First-principles data

r2SCAN meta-GGA run on Mg occupying Si sites at the (211) twin boundary of C11b WSi2, substituting on the most compressed Si site, one solute atom per 0.85 nm² (remark: not checked against measurements) finished: solute segregation energy, referenced to a substitutional site in bulk WSi2 (negative values favour segregation) = 0.61 eV